First-principles data

According to r²SCAN+rVV10, NaLiGe2N2 [P63/mmc] has a magnetization M of 0.00 Bohr magnetons per atom.
According to r2SCAN, Mo2N3 [P6_322] has a volume per atom of 11.0 A^3/atom.